Ni2CoSi6 (space group P-3m1, No. 164), uniaxial strain ε = -2.4% along [0001]; GFN1-xTB (tight binding); energy relative to the unstrained cell: 3.665 meV/atom; uniaxial stress, positive in tension: -3.232 GPa
SrLi4N2 (space group I41/amd, No. 141), -1.5% biaxial strain parallel to (001), zero out-of-plane strain; PBEsol+D3(BJ); electron effective mass: 0.27 electron masses
Al2AsSb (space group P-4m2, No. 115); SevenNet-l3i5 (machine-learned potential) (remark: without LO-TO splitting); highest zone-center phonon: 330 cm⁻¹
CdTl2GeTe4 (space group I-42m, No. 121), uniaxial strain ε = -1% along [001]; WC; theoretical band gap: 0.00 eV